Calculated properties

compound & symmetry & system & theory & remark & result \\
\hline
cubic RhPtNiGa (110) surface & F-43m & 6.3 Å thin film & r2SCAN meta-GGA & - & work function φ 4.84 eV \\
cubic Sc2AgGa & Fm-3m & neutral Ga_{Ag}, 32-atom simulation cell & r2SCAN meta-GGA & - & avg. 1NN radial relaxation around the defect (+ outward, − inward) -0.035 Å; largest atomic shift in the host crystal 0.054 Å \\
orthorhombic Ti2VGe6 (001) surface & C222 & 20.0 Å thin film & r2SCAN meta-GGA & - & surface energy γ 1.57 J/m^2 \\
trigonal Zr3PtNi2Zn3 & P31m & neutral Zn_{Zr}, 27-atom simulation cell & r2SCAN meta-GGA & - & avg. 1NN radial relaxation around the defect (+ outward, − inward) -0.027 Å; largest atomic shift in the host crystal 0.204 Å \\
tetragonal IrIn2O6 (001) surface & P4_2/mnm & 9.8 Å thin film & r2SCAN meta-GGA & - & surface energy γ 1.68 J/m^2 \\
KGeTe3 & P-1 & - & r2SCAN meta-GGA & doubtful & hole effective mass (harmonic mean over directions) 0.526 m₀ \\
RuNi2Cu & P-6m2 & (11-20) surface, 7.7 Å film & r2SCAN meta-GGA & - & work function φ 4.58 eV \\
orthorhombic MnCo3B2 & Fmm2 & - & DFT-LDA & - & electronic DOS in a window of about ±0.2 eV centered on the Fermi energy 0.657 states/eV per atom; spin polarisation in the vicinity of the Fermi level 6.83 %; maximum site-projected spin moment 2.646 μB \\
trigonal Sb4TeSe3Br4 & P3m1 & - & rVV10 & - & formation energy from the elements -0.55 eV atom⁻¹ \\
tetragonal Ca2FeO3Br & P4/nmm & - & r2SCAN+rVV10 & not the ground state & electronic DOS in a window of about ±0.4 eV centered on the Fermi energy 0.140 states/eV per atom; maximum site-projected spin moment 3.753 μB \\
Ge3Si3N8 & P-6 & Hf substituting for Ge, 1 in 6 & r2SCAN meta-GGA & - & strong-absorption edge at α = 10 × 10⁴ cm⁻¹ 5.028 eV; reflectivity at 589 nm 13.68 %; n at 589 nm 2.174; k (589 nm) 0.000; n at 193 nm 2.591; k (193 nm) 0.781 \\
Sc6S5 & C2/m & - & SCAN+rVV10 & - & formation energy from the elements -1.98 eV atom⁻¹ \\
InAlTe3 & R3m & - & r2SCAN+D3(BJ) & - & electronic DOS in a window of about ±0.2 eV centered on the Fermi energy 0.225 states/eV per atom \\
tetragonal InGa4Sb5 (100) surface & I-4 & 9.8 Å thin film & HSE06 hybrid DFT & - & ionisation energy 4.99 eV \\
rhombohedral Na2SrSnI6 & R3 & - & AM05 & - & calculated width of the largest electronic gap close to EF 2.970 eV; calculated ε(lowest unoccupied) − ε(highest occupied) 2.970 eV \\
orthorhombic HfNb2B4 & Immm & C_{B} (9-fold site), on 1 of 20 sublattice sites & r2SCAN+SOC & - & substitution energy 1.71 eV \\
hexagonal Y2Co12P7 & P-6 & La_{Y} (15-fold site), on 1 of 4 sublattice sites & r2SCAN meta-GGA & - & substitution energy 1.02 eV \\
monoclinic Ca4H3F5 & Pm & - & SCAN & doubtful: it includes the strain energy of another functional's geometry & mixing energy relative to CaF2 and CaH2 in the Pnma structure 19.80 meV per atom \\
monoclinic Ca6SeTe2S3 & C2 & - & SOGGA11 & doubtful & conduction-band effective mass 0.39 m₀ \\
Ta3MnSe8 & Imm2 & Bi substituting for Se (site 4 of 4), 1 in 16 & r2SCAN meta-GGA & not the ground state & electronic DOS in a window of about ±0.4 eV centered on the Fermi energy 0.424 states/eV per atom; spin polarisation in the vicinity of the Fermi level -6.53 %; total spin magnetic moment of the cell 6.508 μB; maximum site-projected spin moment 3.544 μB \\
MnNi3Te3Se & R3m & - & r2SCAN meta-GGA & doubtful: the cells may be in different spin or electronic states, so their differences needn't come from the stated change & mixing energy relative to MnNi3Se4 and MnNi3Te4 in the P-43m structure 67.16 meV per atom \\
triclinic Al4Ga4SeSTe10 & P1 & - & PET-OMAD-S (machine-learned potential) & - & transverse sound velocity vt of the polycrystalline aggregate 1.886 km s⁻¹; θD^el 201.3 K \\
monoclinic MoZr2N3 & P2_1/m & - & r2SCAN meta-GGA & - & bulk elastic modulus 264 GPa \\
tetragonal CaTi2In4 & I4/mmm & - & r2SCAN meta-GGA & - & V/N 22.1 Å³/atom \\